Formula	Symmetry	Theory	Result
VCr4	I4/mmm, no. 139	PBE	V/N 12 Å³ per atom
Hg3AlCl4	P-1, no. 2	r2SCAN+D4	V/N 29 Å³ per atom
BaBiO2Br	C2/m, no. 12	HSE06	calculated band gap 4.6 eV
Fe11Co3Au2	Pm-3m, no. 221	r2SCAN	net magnetic moment μ 2.3 μB per atom